{"compound": "Ti5S2Se6Te2", "space_group": "P3m1", "system": "+2% biaxial strain in the (0001) plane, other dimensions held", "method": "rVV10", "lowest zone-centre optic mode frequency (negative when imaginary) [cm-1]": 13.83}
{"compound": "CaRu2Zn2B", "space_group": "P4/mmm", "method": "r2SCAN meta-GGA", "mean density of states in a window of roughly ±0.2 eV centred on EF [states/eV per atom]": 0.639, "unscreened plasma energy averaged over polarisation directions [eV]": 3.173, "Drude plasma frequency for light polarized in the basal plane [eV]": 2.943, "free-carrier plasma energy in the c direction [eV]": 3.588, "⟨ρλ⟩ (orientational average) [10⁻¹⁶ Ω m²]": 16.18, "in-plane ρ0 × λ (⊥ c) [10⁻¹⁶ Ω m²]": 16.96}
{"compound": "SrPb5Te6", "space_group": "C2/m", "method": "vdW-DF-cx", "cell volume per atom [Å^3/atom]": 35}
{"compound": "Mn2CoNi9", "space_group": "P-3m1", "method": "GGA-PBEsol", "net magnetic moment μ [μ_B/atom]": 1.1}
{"compound": "Sc8Te7S5", "space_group": "C2", "method": "MACE-MPA-0 (machine-learned potential)", "cell volume per atom [Å^3/atom]": 27}
{"compound": "CrMo2Rh6Pt3", "space_group": "C2/m", "method": "GGA-PBEsol", "B0 [GPa]": 286}
{"compound": "ScHfIrAg", "space_group": "F-43m", "method": "r2SCAN meta-GGA", "mass per unit volume [g/cm^3]": 11.97, "mean distance to the closest neighbouring atom [angstrom]": 2.868, "unit-cell parameter a [angstrom]": 6.623, "average distance from the Ag site to its 8 nearest neighbors [angstrom]": 2.868}
{"compound": "Si2CGe", "space_group": "P-4m2", "system": "-1.5% strain along the [100] axis, no transverse cell relaxation", "method": "GGA-PBEsol", "mean density of states in a window of roughly ±0.2 eV centred on EF [states/eV per atom]": 0.143, "strain energy per atom [meV/atom]": 1.763, "axial stress under uniaxial loading (tensile positive) [GPa]": -2.415}
{"compound": "Pd9CdIn2", "space_group": "P-3m1", "method": "DFT-LDA", "mean density of states in a window of roughly ±0.4 eV centred on EF [states/eV per atom]": 0.820}
{"compound": "Tl2HSeBr", "space_group": "P21/m", "system": "(001) biaxial strain, ε = +2.4%", "method": "HSE06 hybrid DFT", "calculated band-gap energy [eV]": 2.2}
{"compound": "MgAg2GeSe4", "space_group": "I-4", "system": "[100] axis strained uniaxially by +1.6%", "method": "GGA-PBEsol", "remark": "without LO-TO splitting", "highest optical phonon frequency at Γ [cm-1]": 277}
{"compound": "Ca4GeS5", "space_group": "I4", "method": "GGA-PBEsol", "B0 [GPa]": 59}
{"compound": "TiSnTe4", "space_group": "P3m1", "method": "vdW-DF3-opt1", "formation energy from the elements [eV per atom]": -0.4}
{"compound": "W3TiRh2", "space_group": "Fmm2", "method": "GGA-PBEsol", "remark": "without LO-TO splitting", "highest optical phonon frequency at Γ [cm-1]": 356}
{"compound": "PbSi6C", "space_group": "P-42m", "method": "rMGGAC", "calculated band-gap energy [eV]": 0.0}
{"compound": "Ta2MoIr", "space_group": "P4/mmm", "system": "in the unit cell of Ta2MoCo", "method": "optB88-vdW", "mean density of states in a window of roughly ±0.2 eV centred on EF [states/eV per atom]": 0.609, "average Fermi velocity [10⁵ m/s]": 4.883}
{"compound": "Au3TaSeTe3", "space_group": "R3m", "method": "r2SCAN meta-GGA", "cell volume per atom [Å^3/atom]": 30}
{"compound": "Sn5S3Te2", "space_group": "C2/m", "method": "GGA-PBEsol", "B0 [GPa]": 51}
{"compound": "Cs2ZrCl4Br2", "space_group": "C2/m", "method": "PET-OMAD-S (machine-learned potential)", "formation energy from the elements [eV per atom]": -2.0}
{"compound": "bismuth(III) bromide (BiBr3)", "space_group": "C2/m", "system": "(001) biaxial strain, ε = -0.5%", "method": "rVV10", "lowest zone-centre optic mode frequency (negative when imaginary) [cm-1]": 33.28}
{"compound": "CuIn4AlS8", "space_group": "P-42m", "method": "HSE06 hybrid DFT", "formation energy from the elements [eV per atom]": -0.8}
{"compound": "AlZr2Au3", "space_group": "P4/mmm", "method": "r2SCAN meta-GGA", "remark": "doubtful", "mean density of states in a window of roughly ±0.2 eV centred on EF [states/eV per atom]": 0.708, "free-carrier plasma energy in the c direction [eV]": 4.639, "ρ0 × λ (∥ c) [10⁻¹⁶ Ω m²]": 16.93}
{"compound": "NaCdP", "space_group": "F-43m", "method": "HSE06 hybrid DFT", "calculated Eg (direct) [eV]": 0.861, "hole conductivity effective mass (directional harmonic mean) [m₀]": 0.170}
{"compound": "La2MnO4", "space_group": "I4/mmm", "method": "r2SCAN meta-GGA", "remark": "not the ground state; without LO-TO splitting", "highest optical phonon frequency at Γ [cm-1]": 464}
{"compound": "Cd2HgS2Te", "space_group": "Imm2", "system": "(010) biaxial strain, ε = +3%", "method": "MVS", "calculated Eg (direct) [eV]": 1.352}
{"compound": "ScInAl2N4", "space_group": "P2/m", "system": "at 6 GPa", "method": "GGA-PBEsol", "remark": "without LO-TO splitting", "highest optical phonon frequency at Γ [cm-1]": 680}
{"compound": "KAgMgS2", "space_group": "P2/c", "method": "DFT-LDA", "remark": "doubtful: it relaxed to a cell whose proportions differ from the given one's by over 8%", "calculated band-gap energy [eV]": 2.4}
{"compound": "ZrNb2ReS8", "space_group": "P3m1", "system": "(0001) biaxial strain, ε = -0.8%", "method": "rVV10", "remark": "doubtful: the cells may be in different spin or electronic states, so their differences needn't come from the stated change", "mean density of states in a window of roughly ±0.4 eV centred on EF [states/eV per atom]": 0.592, "spin polarization around the Fermi energy [%]": -3.21, "maximum site-projected spin moment [μ_B]": 0.305}
{"compound": "AlRu2B2", "space_group": "P4/mbm", "method": "HSE06 hybrid DFT", "mean density of states in a window of roughly ±0.2 eV centred on EF [states/eV per atom]": 0.247}
{"compound": "Lu4Se5S", "space_group": "Pm", "method": "PET-MAD-S 1.6 (machine-learned potential)", "B0 [GPa]": 43}
{"compound": "Mn4Al3Si", "space_group": "P4/mmm", "system": "(001) biaxial strain, ε = +1.5%", "method": "PBEsol+DMFT", "largest screened d-shell local moment in the paramagnetic phase [μ_B]": 2.057, "max. d-shell μ_inst [μ_B]": 2.620}
{"compound": "Ga3P2Sb", "space_group": "I-4m2", "method": "GGA-PBEsol", "cell volume per atom [Å^3/atom]": 23}